beta-Ga2O3 [C2/m], Y on Ga's site, octahedral Ga site, neutral, 1e20 defects/cm³
functional: r²SCAN + T-matrix and Boltzmann transport
remark: this method missed its lab check
average phonon-defect relaxation rate 1/τ at 1.5 THz, mass mismatch only: 0.035 ns⁻¹
average phonon-defect relaxation rate 1/τ at 2 THz, mass mismatch only: 0.14 ns⁻¹
average phonon-defect relaxation rate 1/τ at 3 THz, mass mismatch only: 0.90 ns⁻¹
average phonon-defect relaxation rate 1/τ at 4 THz, mass mismatch only: 5.8 ns⁻¹
average phonon-defect relaxation rate 1/τ at 6 THz, mass mismatch only: 4.6 ns⁻¹

the reaction HCHO* → HCO* + H* on Si-terminated hexagonal MoSi2(10-11)
functional: rev-vdW-DF2
remark: this method missed its lab check
barrier height from the adsorbed reactant to the transition state: 0.97 eV
transition-state energy referenced to the vapour-phase reactant: -0.94 eV

gas-phase dissociative electron attachment e⁻ + GaCl2(OSiMe3) → GaCl2⁻ + OSiMe3
functional: PBE0-D3(BJ)//ωB97X-D3(BJ)
remark: not checked against measurements
thermochemical onset at 0 K: 1.27 eV

gas-phase reaction V(O)Et3 → V(O)Et2 + Et
functional: ωB97M(2)//PBE0-D3(BJ)
bond dissociation enthalpy (BDE) at 298 K: 217.1 kJ/mol